{"formula": "ZnCu3Sr2Sb4", "sg": "P-4m2, no. 115", "xc": "r2SCAN meta-GGA", "plasma frequency [eV]": 4.64, "square root of the mean-square Fermi velocity [×10⁵ m/s]": 11.1, "ρ0 × λ [×10⁻¹⁶ Ω m²]": 28.7, "plasma frequency along the direction where it is lowest [eV]": 0.71, "highest plasma frequency ωp in any direction [eV]": 5.66, "figure of merit ρλ along the optimal transport axis [×10⁻¹⁶ Ω m²]": 19.5}
{"formula": "CoTlBr4", "sg": "P-1, no. 2", "xc": "r²SCAN+U+rVV10", "average volume per atom [Å³/atom]": 33}
{"formula": "Ca2Cr3O8", "sg": "P-1", "xc": "r²SCAN+U", "C24 [GPa]": -6.5, "C25 [GPa]": -21.8, "C26 [GPa]": 6.5, "C34 [GPa]": -6.6, "C35 [GPa]": -5.0, "C36 [GPa]": -4.9}
{"formula": "Rh12Ti3Sc", "sg": "P4/mmm, no. 123", "xc": "r2SCAN meta-GGA", "real part of the dielectric constant at a wavelength of 633 nm": -6.7, "imaginary part of the dielectric constant at a wavelength of 633 nm": 38}
{"formula": "Sn6Au5", "sg": "C2/m, no. 12", "xc": "r2SCAN meta-GGA", "E_f [eV atom⁻¹]": 0.0}
{"formula": "Cu2Pt9W", "sg": "P4/mmm, no. 123", "xc": "r2SCAN meta-GGA", "lightness (L*)": 86, "colour parameter a*": 1, "b* value": 4, "chroma in the CIE L*a*b* colour space": 4}
{"formula": "C11H11Br2N2Sb", "sg": "P21/m, no. 11", "xc": "r²SCAN+rVV10", "occupation n_2p per N atom": 3.4, "barycentre of the filled part of the N 2p band referenced to the valence band edge Ev [eV]": -5.20, "occupation n_1s per H atom": 0.7, "barycentre of the filled part of the H 1s band referenced to the valence band edge Ev [eV]": -5.83, "occupation n_2p per C atom": 2.8, "barycentre of the filled part of the C 2p band referenced to the valence band edge Ev [eV]": -5.22}
{"formula": "BaCoPuO6", "sg": "P-31c", "xc": "r²SCAN+U", "E_f [eV atom⁻¹]": -2.3}